1. Cu2V2O7 (space group C2/m), +3.38% shear strain between [100] and [010]: PBE magnetic moment per atom 0.0 μB per atom
2. FeNi2TeO6 (space group R3): PBE+U magnetic moment per atom 0.4 μB per atom
3. HfVO4 (space group P-421m), +1% biaxial strain in the (001) plane: PBEsol magnetic moment per atom 0.2 μB per atom
4. ordered NaMnAs0.5Sb0.5 (space group P4mm): TPSS magnetic moment per atom 0.0 μB per atom
5. Sr2MnCoO6 (space group P4/mmm): PBE magnetic moment per atom 0.5 μB per atom
6. CsCl-type CoSi (space group Pm-3m): r2SCAN magnetic moment per atom 0.5 μB per atom
7. CdCoO2 (space group Cmmm): r2SCAN magnetic moment per atom 0.0 μB per atom
8. MnFeNi2 (space group Pmmm), +2% biaxial strain in the (001) plane: r2SCAN magnetic moment per atom 0.0 μB per atom